## MnFe4Pt2Ni3 (space group Pm), -1% uniaxial strain along [010]
MACE-MPA-0 (machine-learned potential) results
volume: 12.7 Å³/atom

## wurtzite lithium chloride
HSE06@PBE results
theoretical smallest direct gap: 7.184 eV
expt.: LiCl (NaCl structure, Fm-3m): band gap = 9.5 eV (approximate value)

## AgCuCl2 (space group P3m1)
PET-OMat-S (machine-learned potential) results
lowest optical phonon at the zone centre (negative if imaginary): 21.82 cm⁻¹

## Sn3Se4S2, sheet, +2% uniaxial strain in its plane, at right angles to a shortest lattice vector, other dimensions held
GGA-PBE results
electron affinity: 5.37 eV

## Pb$_2$FeTaO$_6$ (lead iron tantalate) (space group P4/mmm)
GGA-PBE results
lattice constant a: 3.988 Å
lattice constant c: 8.247 Å
density: 9.462 g/cm³
mean distance to the nearest neighbour: 2.132 Å
shortest distance from O to its first shell of neighbours: 1.994 Å
longest distance from O to its first shell of neighbours: 2.125 Å

## Mg4HfSnO8 (space group P2/m)
PBE0@PBE results
theoretical band gap: 6.04 eV

## Fe$_3$CoPt$_3$Ni$_5$ intermetallic (space group Pmm2), -2.25% (001) biaxial strain
SevenNet-l3i5 (machine-learned potential) results
energy relative to the unstrained cell: 9.843 meV/atom
mean in-plane stress, positive in tension: -5.943 GPa

## Ti$_2$W$_5$ intermetallic (space group Fmmm), under uniaxial strain of +2% in the [100] direction
PET-OMAD-S (machine-learned potential) results
volume: 15.8 Å³/atom

## GaAlAsSb (space group R3m)
PET-OMat-S (machine-learned potential) results
lowest optical phonon at the zone centre (negative if imaginary): 56.73 cm⁻¹

## YInB$_2$N$_4$ (space group Cm)
HSE06@PBE results
theoretical smallest direct gap: 1.878 eV

## WSeTe (space group P-6m2)
HSE06@PBE results
theoretical band gap: 1.14 eV

## simple cubic germanium (space group Pm-3m)
PBE+rVV10L results
density of states within about 0.2 eV of the Fermi level: 0.481 states/eV per atom
mean Fermi velocity: 14.17 10⁵ m/s
shear modulus (Hill average): 23.68 GPa
Young's modulus (Hill average): 64.02 GPa
elastic constant C11: 155.2 GPa
elastic constant C12: 30.17 GPa
expt.: Ge (Fd-3m): shear modulus = 53 GPa, Young's modulus = 132 GPa